Computed values

CH3OH(ads) → CH2OH(ads) + H(ads) on the Mo(111) surface
functional: optB88-vdW//rev-vdW-DF2
remark: the same calculation in rev-vdW-DF2 missed its lab check
activation barrier relative to the adsorbed reactant: 0.88 eV
TS energy vs. gas-phase reactant: -0.05 eV

N_O defect in amorphous InGaZnO4, O site with Zn–O = 1.91 Å and In–O = 2.16, 2.16, 2.29 Å before defect formation
functional: DFT-HSE06
remark: a learned potential made the glass; not checked against measurements, and a related check on crystals missed; the RPA puts such levels lower in energy; one site in one model
E_c − ε(1+/1-): 1.17 eV

an isolated pair of neutral Sc and Ir atoms, lowest electronic state found, positive if the Ir end is positive
functional: scalar-relativistic r2SCAN
dipole moment at a separation of 0.3 Å: -0.27 D
dipole moment at a separation of 0.35 Å: 2.61 D
dipole moment at a separation of 0.4 Å: 1.37 D
dipole moment at a separation of 0.45 Å: -1.49 D
dipole moment at a separation of 0.5 Å: -1.77 D
dipole moment at a separation of 0.6 Å: -1.10 D

N-for-O substitution in amorphous In-Zn oxide with 1 In to every 1 Zn, O site, d(O–In) = 2.08, 2.09, 2.26, 2.33 Å in the pristine structure
functional: HSE06 (relaxed in HSE06)
remark: a learned potential made the glass; not checked against measurements, and a related check on crystals missed; one site in one model; includes a lasting rearrangement of the glass
E_c − ε(0/1-): 0.68 eV
ε(0/1-) − E_v: 1.33 eV

chlorine-terminated Si(001)-2×1 surface with one germanium atom just beneath the reaction site, reaction SiCl2(g) + Cl* → SiCl3* (insertion in a surface bond) at a surface Si atom, periodic surface cell, 2.36 nm²
functional: r2SCAN+rVV10
remark: not checked against measurements
E_ads of the unreacted molecule (negative = bound): -0.28 eV
reaction energy relative to the separated reactants: -1.68 eV

wurtzite-structure GaN containing 33.3 at.% magnesium and 16.7 at.% tantalum relative to total cations, σ = 0, Ga24Mg16Ta8N48 SQS (one configuration), homogeneous P reversal, wurtzite → h-BN-like → inverted wurtzite
functional: DFT-r2SCAN
remark: not checked against measurements
polarization switching barrier: 124.6 meV per formula unit
energy of the switched state referenced to the as-built state, dopants staying on the same sites: -7.1 meV per formula unit
½ΔP on switching, c-axis component: 117.8 μC/cm2

a shorted capacitor of wurtzite ZnO (0001) between N-ended TaN(111) electrodes, 8 cation planes thick, rock-salt TaN strained to fit the film, abrupt single-domain model
functional: PBEsol on r2SCAN+rVV10 geometries
remark: not checked against measurements; an electrode reconstructed; sensitive to the k-mesh; carriers spilled into the film in r2SCAN+rVV10, so barriers and fields reflect a pinned band edge, not the interface
electric field across the film thickness (negative when opposing the polarisation): 3.2 MV/cm

Si(111), with one H on each top Si atom, after adsorbing 3.5 HCl per nm², removal of one surface atom as SiCl3(g), 1.15 nm² cell
functional: HSE06//r2SCAN+rVV10
remark: not checked against measurements; a rebuilt layer, which a real surface needn't reach; an upper bound
lowest removal energy found among the sites, with any ligands supplied by the surface: 2.62 eV

monoclinic HfO2 (space group P21/c), C on O's site next to Sr on Hf's site, charge -1, at a 3-fold site of O, C1 symmetry, atom: the defect's C, with 1 O and 2 Hf as neighbours
functional: DFT-r2SCAN
largest eigenvalue of the on-site force-constant matrix (all other atoms held fixed): 27.8 eV/Å²
middle eigenvalue of the on-site force-constant matrix with all other atoms held fixed: 14.2 eV/Å²
on-site force constant along the softest direction (all other atoms fixed): 6.33 eV/Å²

cubic C (space group Fd-3m), Os at a substitutional site, global-minimum configuration found for each charge state
functional: DFT-HSE06
remark: a charge isn't stable at this strain
(0/-1) transition level above the valence band maximum under +2% biaxial (001) in-plane strain, for the lowest-energy orientation: 4.730 eV

wurtzite GaN (space group P63mc), Fe on Ga's site next to a vacancy of N, charge +3, spin 5/2, about C3v symmetry, nucleus: Ga with 4 N at 1.93 to 1.97 Å, 3.29 Å from the atom with the most spin, mean of 6 alike
functional: r2SCAN on HSE06 geometries
N↑ − N↓ in the atom's Voronoi cell: 0.013 electrons

bare, unpassivated NiSi(010) (space group No. 62, Pnma setting, b shortest), surface Ni atom (bonded to 4 Si, and to Cl and Ta of the adsorbate; 0.3 Å above the adsorbate-free surface's top heavy atom) beside intact adsorbed TaCl5, surface concentration Γ = 0.89 nm⁻²
functional: PBEsol ΔSCF on r2SCAN+rVV10 geometries
remark: its lab check passed, but had no case like this; the thin slab distorts; the surface is metastable, as it has a lower form; its calibration, in a metal, may not carry over; at best metastable, as a reacted form is lower
Fermi-referenced Ni 2p3/2 XPS binding energy calibrated to a single measured peak: 853.12 eV